{"compound": "triclinic CsYIn2I2Br4", "space_group": "P1", "method": "DFT (PBEsol)", "remark": "doubtful: the cell and its end members may not have kept one structure", "alloy formation enthalpy from the R3 parent compounds CsYIn2Br6 and CsYIn2I6 [meV/atom]": -2.009}